Computed values

amorphous InGaZnO4, Ga atom (bonded to 4 O; 3.22 Å from the defect) at an O vacancy holding one H (charge -1; as H on metal; the missing O was bonded to 1 In, 1 Ga and 1 Zn; nearest metals In at 1.9 Å, Ga at 2.1 Å, Zn at 2.1 Å, Ga at 2.8 Å and Ga at 3.2 Å) by LAK on r2SCAN geometries (remark: such values missed their lab check; a learned potential made the glass; it may ionize in a larger cell; metals trap two of the electrons, and in HSE06 such forms are almost never as stable as charge +1) => C_Q(⁷¹Ga) -20.1 MHz